DFT results

CuInTeS (I212121), conduction electrons by r²SCAN+SOC (remark: The undoped crystal's own electrons and holes change the coefficient by 10 μV/K or more up to 10¹⁸ per cm³ at 600 K and up to 10¹⁹ at 900 K, and the second set's often at heavier doping and lower temperature too. Those values hang on the gap, and on giving electrons and holes the same relaxation time. r2SCAN usually makes a gap too narrow. HSE06 gives these bands a gap of 0.71 eV) => thermopower S with 1e+18 carriers/cm³ at 600 K -143 μV/K, thermopower S with 1e+19 carriers/cm³ at 600 K -114 μV/K, thermopower S with 1e+20 carriers/cm³ at 600 K -67 μV/K
YGaF6 (Fm-3m) by r2SCAN (remark: has imaginary modes) => maximum imaginary frequency in the phonon spectrum (given as negative) -31 cm⁻¹, maximum phonon wavenumber 653 cm⁻¹